Crystal; Space group; System; Theory; Remark; γ_surf [J m⁻²]
TiV₂C₂; #166; (112̄0) face, 8.8-Å-thick slab; HSE03; doubtful: it includes the strain energy of another functional's geometry; 3.56
Ca₃Mg₄; #176; (0001) face, 5.4-Å-thick slab; MEAM (force field); -; 0.44
K2CdSnS4; I-4; (100) surface, 14.5 Å film; r2SCAN; -; 0.25
Y6NiBr10; P-1; (001) surface, 8.3 Å film; PBEsol; -; 0.10
ScHfP₂; #141; (110) face, 5.5-Å-thick slab; HISS; doubtful: it includes the strain energy of another functional's geometry; 1.85
CuAl₄; #139; (110) face, 8.0-Å-thick slab; r2SCAN; -; 1.17
YMn₆Ge₆; #191; (101̄1) face, 7.7-Å-thick slab; SevenNet-l3i5 (machine-learned potential); -; 1.29
SrMg₂As₂; #164; (101̄1) face, 10.1-Å-thick slab; r2SCAN; -; 0.56
Ba2IrO3; Immm; (001) surface, 13.3 Å film; HSE03; doubtful: it includes the strain energy of another functional's geometry; 0.46
Ba2AgSi; R3m; (11-20) surface, 9.1 Å film; r2SCAN+SOC; doubtful: it includes the strain energy of another functional's geometry; 0.55
TaNbN₂; #189; (101̄0) face, 5.9-Å-thick slab; PET-OMat-S (machine-learned potential); -; 2.64
TaWN₂; #36; (110) face, 8.1-Å-thick slab; PBEsol; -; 2.54
Ca₂Cu₂Ga; #15; (010) face, 11.1-Å-thick slab; HSE06; doubtful: it includes the strain energy of another functional's geometry; 0.86
Pt₂Te; #194; (0001) face, 13.0-Å-thick slab; r2SCAN; -; 1.97
Mg₂PdAu₆; #12; (010) face, 5.9-Å-thick slab; PBEsol; -; 1.34
YSc₂ZrSb₂; #107; (100) face, 6.2-Å-thick slab; r2SCAN; -; 1.20
Pd₂B; #58; (110) face, 3.5-Å-thick slab; HSE06; doubtful: it includes the strain energy of another functional's geometry; 1.35
Au2Sn; I4/mmm; (110) surface, 13.1 Å film; r2SCAN; -; 0.45
RbK₂P; #225; (110) face, 16.8-Å-thick slab; HSE06; -; 0.27
HfZr₂Cu; #123; (110) face, 11.1-Å-thick slab; HISS; doubtful: it includes the strain energy of another functional's geometry; 1.82
InAlSe₂; #140; (100) face, 8.1-Å-thick slab; r2SCAN; -; 0.13
Cd2SnGeAs4; I-42m; (100) surface, 8.8 Å film; PET-OMat-S (machine-learned potential); -; 0.52
Bi₂S₂Se; #71; (010) face, 13.8-Å-thick slab; r2SCAN; -; 0.23
ZrPd₇As₂; #139; (100) face, 6.1-Å-thick slab; r2SCAN+D3(BJ)-ATM; -; 1.58